## W-for-Ru substitution at the Σ7 (321)[-111] STGB of CsCl-type RuAl, one segregated atom for every 1.00 nm² of boundary
GGA-PBEsol results
remark: not checked against measurements
E_seg,min (from a substitutional site in bulk RuAl, negative if bound): -0.62 eV

## P substituting for Ru at the coincidence interface of RuAl(110) with Ta-terminated WC-type TaN(0001), one solute atom per 1.51 nm², matched at 6:10 surface cells, rotated by 24.7°, TaN strained by 1.6% and -0.5%
r²SCAN results
remark: not checked against measurements; an idealized interface, with no sites tried inside the TaN; a lower, rearranged form isn't counted
E_seg,min (from a substitutional site in bulk RuAl, negative if bound): -0.79 eV